compound, space group, case, functional, remark, result
MgPd4Zn2Ga, No. 123, "neutral gallium vacancy (V_Ga), cell size N_atoms = 32", MGGAC, -, DOS within ~0.4 eV of E_F 0.257 states/eV per atom
CsCl-type iron monoaluminide, -, "mercury-on-aluminum substitution (Hg_Al), 25% Hg doping", vdW-DF, -, DOS within ~0.4 eV of E_F 1.291 states/eV per atom; spin polarization ratio near the Fermi energy -62.93 %; net spin magnetization integrated over the cell 7.859 μB; maximum site-projected spin moment 2.030 μB
Sc4RhPd2In, No. 166, -, DFT (PBEsol), -, DOS within ~0.4 eV of E_F 0.667 states/eV per atom
NbMoSe4, -, "neutral selenium vacancy (V_Se) (next to 2 Mo and 1 Nb) in a sheet, cell size N_atoms = 36", r²SCAN+D3(BJ)-ATM, -, DOS within ~0.4 eV of E_F 0.450 states/eV per atom
La2Cu3ZnAl4, No. 115, "neutral lanthanum vacancy (V_La), cell size N_atoms = 30", r²SCAN+rVV10+SOC, -, DOS within ~0.4 eV of E_F 0.504 states/eV per atom
ScZr3Ru4, No. 166, "niobium-on-scandium substitution (Nb_Sc), 1/4 substitution", DFT (PBEsol), -, DOS within ~0.4 eV of E_F 0.321 states/eV per atom
La3ZnO, No. 74, "neutral interstitial carbon (C_i), cell size N_atoms = 30", DFT (LDA), "doubtful: the cell, or its vacuum, may be too small for this result", DOS within ~0.4 eV of E_F 0.692 states/eV per atom
LaPt2Al3, No. 191, "neutral lanthanum vacancy (V_La), cell size N_atoms = 36", HSE12, -, DOS within ~0.4 eV of E_F 0.376 states/eV per atom
CoPtZn2, No. 225, "gallium-on-zinc substitution (Ga_Zn), 1/16 substitution", hybrid DFT (HSE06), doubtful, DOS within ~0.4 eV of E_F 0.290 states/eV per atom
IrCo9, No. 187, "nickel-on-cobalt substitution (Ni_Co) (site 4 of 5), 11.1% Ni doping", hybrid DFT (HSE06), doubtful: the cell isn't fully relaxed, DOS within ~0.4 eV of E_F 0.404 states/eV per atom; spin polarization ratio near the Fermi energy -26.11 %; net spin magnetization integrated over the cell 16.81 μB; maximum site-projected spin moment 2.203 μB
GaSiSn2Bi2, No. 6, -, DFT (r2SCAN), -, DOS within ~0.4 eV of E_F 0.432 states/eV per atom; polycrystalline shear modulus in the Voigt-Reuss-Hill approximation 9.53 GPa; aggregate Young's modulus Y (VRH) 25.60 GPa; Poisson's ratio (Voigt–Reuss–Hill average) 0.343; longitudinal wave velocity of the polycrystalline aggregate 2.261 km s⁻¹; S-wave velocity of the polycrystalline material 1.106 km s⁻¹
Hf3NbCo8, No. 160, "neutral cobalt on the hafnium site (Co_Hf) (next to 12 Co, 3 Hf and 1 Nb), cell size N_atoms = 36", DFT (PBEsol), -, DOS within ~0.4 eV of E_F 1.347 states/eV per atom; spin polarization ratio near the Fermi energy -21.00 %; net spin magnetization integrated over the cell 10.1 μB; maximum site-projected spin moment 1.009 μB
SrPt4B, P6/mmm, "Ir substituting for Pt (6-fold site), 1 in 24", DFT (LDA), -, DOS within ~0.4 eV of E_F 0.564 states/eV per atom
Ru (ruthenium), No. 166, -, hybrid DFT (HSE06), -, DOS within ~0.4 eV of E_F 0.693 states/eV per atom
VMo2, No. 139, -, DFT (PBEsol), -, DOS within ~0.4 eV of E_F 0.579 states/eV per atom
La8P3NS3, No. 166, "tellurium-on-phosphorus substitution (Te_P), 1/6 substitution", hybrid DFT (HSE06), -, DOS within ~0.4 eV of E_F 0.530 states/eV per atom
Ba2SrAlO, No. 123, -, HISS, -, DOS within ~0.4 eV of E_F 0.495 states/eV per atom; polycrystalline shear modulus in the Voigt-Reuss-Hill approximation 23.65 GPa; aggregate Young's modulus Y (VRH) 58.57 GPa; C11 60.60 GPa; C12 14.08 GPa; C13 30.65 GPa
Au (gold), -, -, DFT (r2SCAN), doubtful, DOS within ~0.4 eV of E_F 0.343 states/eV per atom
CaSc2Zn9, No. 12, -, DFT (r2SCAN), -, DOS within ~0.4 eV of E_F 0.525 states/eV per atom
Au5Cu2InSn8, No. 2, -, DFT (PBEsol), -, DOS within ~0.4 eV of E_F 0.378 states/eV per atom
Y2IrNiZn, Imm2, -, SOGGA, -, DOS within ~0.4 eV of E_F 0.641 states/eV per atom
Ti3MoNi2, P4/mmm, "neutral Ti-on-Ni antisite, 24-atom cell", BLYP, -, DOS within ~0.4 eV of E_F 1.154 states/eV per atom
SrAgIn2, No. 63, "neutral silver vacancy (V_Ag), cell size N_atoms = 32", HSE03, -, DOS within ~0.4 eV of E_F 0.364 states/eV per atom
Sr2MgIn7, No. 115, "neutral strontium on the magnesium site (Sr_Mg), cell size N_atoms = 40", r²SCAN+D3(BJ)-ATM+SOC, -, DOS within ~0.4 eV of E_F 0.297 states/eV per atom
Sr3Al2Sn4, C2/m, "In substituting for Al, 1 in 6", DFT (r2SCAN), -, DOS within ~0.4 eV of E_F 0.169 states/eV per atom
La2RuNi3As4, C222, "Ga substituting for As (site 2 of 3), 1 in 12", hybrid DFT (HSE06), -, DOS within ~0.4 eV of E_F 0.411 states/eV per atom
IrSn2, No. 225, "palladium-on-iridium substitution (Pd_Ir), 1/8 substitution", optB88-vdW, -, DOS within ~0.4 eV of E_F 0.419 states/eV per atom
Ca3GeN, Pm-3m, "neutral Ge-on-N antisite, 35-atom cell", DFT (LDA), -, DOS within ~0.4 eV of E_F 0.637 states/eV per atom
TaWMoP3, No. 146, "neutral tungsten self-interstitial (W_i), cell size N_atoms = 24", r²SCAN+SOC, -, DOS within ~0.4 eV of E_F 0.409 states/eV per atom
Sc18Ni6PtAu11, No. 157, -, MS1, -, DOS within ~0.4 eV of E_F 0.645 states/eV per atom
Hf3Zr3NbN8, No. 166, -, BLYP, -, DOS within ~0.4 eV of E_F 0.323 states/eV per atom
A15 Nb3Ir, -, "tantalum-on-iridium substitution (Ta_Ir), 1/8 substitution", DFT (r2SCAN), -, DOS within ~0.4 eV of E_F 0.682 states/eV per atom